Calculated properties

When In2AlGaP3As (space group Cm) is calculated with GFN1-xTB (tight binding), the volume is 24 Å³/atom. We ran WC on BaCl4 (space group P-1) and found that its calculated smallest direct gap is 2.618 eV. We ran r2SCAN on ordered ZnS$_{0.5}$Se$_{0.5}$ (space group No. 156) (at a pressure of 4 GPa) and found that its change in volume is -4.876 %. We ran LDA on FeMoV$_{2}$ (space group No. 225) (remark: without LO-TO splitting) and found that its top optical phonon is 273 cm-1.